Calculated properties

| Crystal | System | Theory | Remark | Result |
|---|---|---|---|---|
| reaction cyclo[CH2CH2CH2CH2CH]* → cyclo[CH2CH2CH2CHCH]* + H* on Si-terminated HfSi(210) (axes b < c < a) | - | rev-vdW-DF2 | not checked against measurements | energy of reaction with all species adsorbed separately 0.03 eV |
| tetragonal Hf0.5Zr0.5O2:Si (P42/nmc, Si at 6.25% of cations) | +2% biaxial strain relative to the polar phase's (001) plane, lowest-energy orientation for this phase, one Hf15Zr15Si2O64 SQS cell | r²SCAN+rVV10 | the tetragonal cell is distorted, and is tetragonal only on average | cell volume per cation 34.40 Å³; mean biaxial stress (tension positive) 6.2 GPa |
| Si30C10O55H30 model of organosilicate glass (SiCOH) with a methyl-to-silicon ratio of 1:3 | one Ne atom, energetically preferred site in one glass model, centered 3.03 Å from the nearest atom of the unperturbed network, closest approach Ne–O at 3.04 Å | r²SCAN on r²SCAN+rVV10 geometries | not checked against measurements; the glass is a bond-switching model | insertion energy (from the gas phase, negative when bound) -0.06 eV |
| indium gallium oxide (amorphous, 2 In per 1 Ga) | In atom (bonded to 6 O; 2.47 Å from the defect) at interstitial H (charge -1; as a hydroxyl; nearest metals In at 2.5 Å, Ga at 2.5 Å, In at 2.6 Å, In at 2.6 Å and In at 2.9 Å) | r²SCAN | not checked against measurements; a learned potential made the glass; it may ionize in a larger cell; metals trap two of the electrons, and in HSE06 such forms are almost never as stable as charge +1; includes a lasting rearrangement of the glass; without the cell's charged background, about 0.2 eV higher per unit of positive charge; with the core hole its sign may differ | initial-state In 1s binding energy relative to the average for indium in the defect-free film 0.03 eV; initial-state In 1s core-level binding energy shift relative to the same atom in the defect-free structure -0.11 eV |
| elementary step CH2NH2* → CH2NH* + H* on Si-terminated MoSi2(10-11) (hexagonal phase) | - | rev-vdW-DF2 | not checked against measurements; the surface itself rearranges | energy of reaction with all species adsorbed separately -0.44 eV |
| amorphous In-Ga-Zn-O (In:Ga:Zn = 5:1:6) | O atom (neighbours Zn at 1.91 Å (which has 4 O), Zn at 1.98 Å (4 O), In at 2.10 Å (4 O); 1.74 Å from the defect) at an O vacancy (charge +2; the missing O was bonded to 2 In and 2 Zn; nearest metals In at 2.2 Å, Zn at 2.2 Å, Zn at 2.2 Å, In at 2.3 Å and Zn at 3.6 Å), broadening of 1 eV, energy axis shifted so the ZnO peak matches experiment | LAK with a full core hole on r²SCAN geometries | not checked against measurements; a learned potential made the glass; includes a lasting rearrangement of the glass | O K-edge absorption cross section at the 1st of 4 peaks 0.98 Mb; cross section at the 2nd of 4 maxima in the O K-edge NEXAFS 0.51 Mb; O K-edge XANES peak cross-section (peak 3 of 4) 0.47 Mb; σ_peak (O K-edge, peak 4 of 4) 0.49 Mb |
| MgCp2 adsorbed on TiN(111), with a full layer of O in the places of the next N, and H on one O in three | molecular adsorption, coverage 1.08 nm⁻² | r²SCAN+rVV10 | an idealized termination | E_def(surface) 0.01 eV; ΔE_def of the adsorbate 0.02 eV; adsorbate-surface interaction energy relative to the deformed fragments -0.76 eV; Ec^nl contribution to E_ads -0.47 eV |
| reaction CuO(Cp)* → Cu(Cp)* + O* on Cu(111) | - | RPBE//rev-vdW-DF2 | this method puts whole depositions too far uphill | energy of reaction with all species adsorbed separately -0.43 eV |